{"formula": "lithium iridate", "sg": "C2/m, no. 12", "xc": "PBEsol", "mean Ir-site bond distance (CN = 3) [Å]": 1.801}